Simulation summary

Crystal; Space group; System; Method; Remark; Vertical absorption energy for exciting an electron from the defect at charge -1 to the conduction band [eV]
monoclinic HfO2; P21/c, monoclinic; H_i–Zr_Hf pair, overall spin moment 1 μB when the defect charge is 0, 0 μB when it is -1, metastable arrangement when it is -1; r2SCAN meta-GGA; "one charge is never the lowest (negative U); one charge would lose its carrier to a band; such energies were too low in their lab check"; 0.54